First-principles data

| Formula | System | Functional | Remark | Result |
|---|---|---|---|---|
| In-doped Nb(110) (one substitutional dopant, site 4.6 Å below the surface) | - | r2SCAN+rVV10 on rescaled rev-vdW-DF2 geometries | the same calculation in rev-vdW-DF2 missed its lab check on pure metals | substitution energy (In taken from gaseous InH3 minus 3/2 H2, Nb returned to solid Nb) -2.48 eV |
| Mo-substituted Ti(0001) (one host atom replaced in the top layer) | - | r2SCAN+rVV10 on rescaled rev-vdW-DF2 geometries | the same calculation in rev-vdW-DF2 missed its lab check on pure metals; magnetic, but relaxed without spin | substitution energy (Mo taken from solid Mo, Ti returned to solid Ti) 0.18 eV |
| Al<sub>3</sub>Sc(111) slab with one Ga atom substituted at the Al site 4.9 Å below its Al/Sc-terminated surface | - | RPBE on rescaled rev-vdW-DF2 geometries | the same calculation in rev-vdW-DF2 missed its lab check on pure metals | substitution energy (Ga taken from gaseous GaH3 minus 3/2 H2, Al returned to solid Al) -1.24 eV |
| Br-substituted Mo(111) (one host atom replaced in the top layer) | Br moves off-site on relaxation | RPBE on rescaled rev-vdW-DF2 geometries | the same calculation in rev-vdW-DF2 missed its lab check on pure metals; metastable, as the impurity lies lower away from the site | substitution energy (Br taken from gaseous HBr minus ½ H2, Mo returned to solid Mo) -1.06 eV; segregation energy (from the like site 5.2 Å deep, negative if this site is favored) -5.56 eV |
| As in place of one Si atom 4.6 Å below the Si-terminated NiSi2(111) surface | - | rev-vdW-DF2 | this method missed its lab check on pure metals | substitution energy (As taken from gaseous AsH3 minus 3/2 H2, Si returned to solid Si) -0.01 eV |
| CoAl(110) slab with one As atom substituted at the Al site 4.1 Å below its Al/Co-terminated surface | - | r2SCAN+rVV10 on rescaled rev-vdW-DF2 geometries | the same calculation in rev-vdW-DF2 missed its lab check on pure metals; the slab may have a lower magnetic state | substitution energy (As taken from gaseous AsH3 minus 3/2 H2, Al returned to solid Al) 0.92 eV |
| single Zr_Al defect in the first atomic layer of IrAl(110) (Al/Ir termination) | - | BEEF-vdW on rescaled rev-vdW-DF2 geometries | the same calculation in rev-vdW-DF2 missed its lab check on pure metals | substitution energy (Zr taken from solid Zr, Al returned to solid Al) -0.29 eV; segregation energy (from the like site 4.4 Å deep, negative if this site is favored) -0.99 eV |
| Cl in place of one Zr atom 4.3 Å below the Si-terminated ZrSi2(021) surface | axes c < a < b, Cl relaxes off the site | BEEF-vdW on rescaled rev-vdW-DF2 geometries | the same calculation in rev-vdW-DF2 missed its lab check on pure metals | substitution energy (Cl taken from gaseous HCl minus ½ H2, Zr returned to solid Zr) 6.27 eV; segregation energy (from the like site 4.6 Å deep, negative if this site is favored) 0.65 eV |
| substitutional Mo on one Si site 4.1 Å below the Si-terminated NbSi<sub>2</sub>(10-12) surface | - | r2SCAN+rVV10 on rescaled rev-vdW-DF2 geometries | the same calculation in rev-vdW-DF2 missed its lab check on pure metals | substitution energy (Mo taken from solid Mo, Si returned to solid Si) 2.31 eV |
| S in place of one Si atom in the top plane of the Ru/Si-terminated CsCl-type RuSi(110) surface | S moves off-site on relaxation | r2SCAN+rVV10 on rescaled rev-vdW-DF2 geometries | the same calculation in rev-vdW-DF2 missed its lab check on pure metals | substitution energy (S taken from gaseous H2S minus H2, Si returned to solid Si) 0.45 eV; segregation energy (from the like site 4.2 Å deep, negative if this site is favored) -1.99 eV |
| B-doped Ru(10-10) (one substitutional dopant, site 0.7 Å below the surface) | - | RPBE on rescaled rev-vdW-DF2 geometries | the same calculation in rev-vdW-DF2 missed its lab check on pure metals | substitution energy (B taken from gaseous BH3 minus 3/2 H2, Ru returned to solid Ru) -0.05 eV; segregation energy (from the like site 4.6 Å deep, negative if this site is favored) -1.14 eV |
| one zinc atom incorporated in MnP-type RhSi at the rhodium lattice site 3.3 Å below the (011) surface terminated by silicon | axis convention b < a < c | BEEF-vdW on rescaled rev-vdW-DF2 geometries | the same calculation in rev-vdW-DF2 missed its lab check on pure metals | substitution energy (Zn taken from solid Zn, Rh returned to solid Rh) 1.92 eV |
| substitutional Au on the Ta site in amorphous Ru<sub>37</sub>Ta<sub>37</sub>N<sub>26</sub> | averaged over the different sites | PBEsol on r2SCAN geometries | not checked against measurements; a learned potential made the glass; only 2 sites gave a value | substitution energy (against bulk Au and bulk Ta) 2.78 eV |
| substitutional Rh on the Ta site in amorphous Ta<sub>50</sub>N<sub>32</sub>O<sub>18</sub> | averaged over the different sites | r²SCAN | not checked against measurements; a learned potential made the glass | substitution energy (against bulk Rh and bulk Ta) 0.74 eV |
| Al-doped Ir(111) (one substitutional dopant, site 4.4 Å below the surface) | - | r2SCAN+rVV10 on rescaled rev-vdW-DF2 geometries | the same calculation in rev-vdW-DF2 missed its lab check on pure metals | substitution energy (Al taken from solid Al, Ir returned to solid Ir) -1.45 eV |
| substitutional Cu on the Ru site in amorphous Ru<sub>50</sub>Ti<sub>50</sub> | averaged over the different sites | r²SCAN | not checked against measurements; a learned potential made the glass | substitution energy (against bulk Cu and bulk Ru) 0.51 eV |
| As_Ir defect 3.5 Å beneath the Si-terminated (011) surface of IrSi | axis convention b < a < c | rev-vdW-DF2 | this method missed its lab check on pure metals; a whole plane shifted sideways, so it may depend on the slab's size | substitution energy (As taken from gaseous AsH3 minus 3/2 H2, Ir returned to solid Ir) 1.30 eV |
| Pt-doped Cu(110) (one substitutional dopant, site 3.7 Å below the surface) | - | rev-vdW-DF2 | this method missed its lab check on pure metals | substitution energy (Pt taken from solid Pt, Cu returned to solid Cu) -0.57 eV |
| In in place of one Co atom 4.0 Å below the ferromagnetic Co(0001) surface | - | RPBE on rescaled rev-vdW-DF2 geometries | the same calculation in rev-vdW-DF2 missed its lab check on pure metals | substitution energy (In taken from gaseous InH3 minus 3/2 H2, Co returned to ferromagnetic solid Co) -0.51 eV |
| single Cu-for-Si substitution in the terminating Si plane of PtSi(011) | axis convention b < a < c | BEEF-vdW on rescaled rev-vdW-DF2 geometries | the same calculation in rev-vdW-DF2 missed its lab check on pure metals | substitution energy (Cu taken from solid Cu, Si returned to solid Si) 0.40 eV; segregation energy (from the like site 5.1 Å deep, negative if this site is favored) -0.04 eV |
| CoSi(100) slab with one W atom substituted at the Co site 3.0 Å below its Co/Si-terminated surface | - | r2SCAN+rVV10 on rescaled rev-vdW-DF2 geometries | the same calculation in rev-vdW-DF2 missed its lab check on pure metals; the slab may have a lower magnetic state; the clean slab may be magnetic | substitution energy (W taken from solid W, Co returned to ferromagnetic solid Co) 2.28 eV |
| RuAl(110) slab with one C atom substituted at the Al site 4.2 Å below its Al/Ru-terminated surface | C moves off-site on relaxation | RPBE on rescaled rev-vdW-DF2 geometries | the same calculation in rev-vdW-DF2 missed its lab check on pure metals | substitution energy (C taken from gaseous CH4 minus 2 H2, Al returned to solid Al) 5.05 eV |
| Ge_Ta defect 3.3 Å beneath the Si-terminated (10-12) surface of TaSi<sub>2</sub> | - | RPBE on rescaled rev-vdW-DF2 geometries | the same calculation in rev-vdW-DF2 missed its lab check on pure metals; metastable, as a structure with a displaced host atom lies lower | substitution energy (Ge taken from solid Ge, Ta returned to solid Ta) 3.96 eV; segregation energy (from the like site 4.2 Å deep, negative if this site is favored) -0.34 eV |
| single H_Si defect in the first atomic layer of Ni/Si-terminated NiSi(111) | axes b < a < c, H sits at the side of the vacancy, whose formation is included | RPBE on rescaled rev-vdW-DF2 geometries | the same calculation in rev-vdW-DF2 missed its lab check on pure metals | substitution energy (H taken from gaseous ½ H2, Si returned to solid Si) 0.66 eV; segregation energy (from the like site 4.9 Å deep, negative if this site is favored) -0.96 eV |
| one O atom filling a single Mo vacancy 5.0 Å beneath the Si-terminated (112) facet of tetragonal-phase MoSi<sub>2</sub> | O moves off-site on relaxation | BEEF-vdW on rescaled rev-vdW-DF2 geometries | the same calculation in rev-vdW-DF2 missed its lab check on pure metals | substitution energy (O taken from gaseous H2O minus H2, Mo returned to solid Mo) 4.07 eV |
| one N atom filling a single W vacancy 1.2 Å beneath the Si-terminated (112) facet of tetragonal-phase WSi<sub>2</sub> | N moves off-site on relaxation | BEEF-vdW on rescaled rev-vdW-DF2 geometries | the same calculation in rev-vdW-DF2 missed its lab check on pure metals | substitution energy (N taken from gaseous NH3 minus 3/2 H2, W returned to solid W) 2.49 eV; segregation energy (from the like site 5.1 Å deep, negative if this site is favored) -2.25 eV |
| substitutional W on the Ru site in amorphous Ru<sub>50</sub>Zr<sub>50</sub> | averaged over the different sites | PBEsol on r2SCAN geometries | not checked against measurements; a learned potential made the glass | substitution energy (against bulk W and bulk Ru) 1.25 eV |
| Al in place of one Ni atom 2.1 Å below the Al/Ni-terminated NiAl(110) surface | - | RPBE on rescaled rev-vdW-DF2 geometries | the same calculation in rev-vdW-DF2 missed its lab check on pure metals | substitution energy (Al taken from solid Al, Ni returned to ferromagnetic solid Ni) 1.24 eV; segregation energy (from the like site 4.2 Å deep, negative if this site is favored) -0.38 eV |
| substitutional P on one Al site 1.1 Å below the Al-terminated Al<sub>3</sub>Ta(110) surface | - | r2SCAN+rVV10 on rescaled rev-vdW-DF2 geometries | the same calculation in rev-vdW-DF2 missed its lab check on pure metals | substitution energy (P taken from gaseous PH3 minus 3/2 H2, Al returned to solid Al) 0.29 eV; segregation energy (from the like site 4.0 Å deep, negative if this site is favored) -0.12 eV |
| N-doped Pt(111) (one substitutional dopant, site 2.3 Å below the surface) | N moves off-site on relaxation | RPBE on rescaled rev-vdW-DF2 geometries | the same calculation in rev-vdW-DF2 missed its lab check on pure metals; metastable, as the impurity lies over 1 eV lower away from the site | substitution energy (N taken from gaseous NH3 minus 3/2 H2, Pt returned to solid Pt) 3.29 eV; segregation energy (from the like site 4.6 Å deep, negative if this site is favored) -0.14 eV |
| K on Ta's site in amorphous TaN | mean over sites | r²SCAN | not checked against measurements; a learned potential made the glass | substitution energy (against bulk K and bulk Ta) 3.33 eV |
| F-doped W(110) (one substitutional dopant, site 4.4 Å below the surface) | F moves off-site on relaxation | BEEF-vdW on rescaled rev-vdW-DF2 geometries | the same calculation in rev-vdW-DF2 missed its lab check on pure metals | substitution energy (F taken from gaseous HF minus ½ H2, W returned to solid W) 4.89 eV |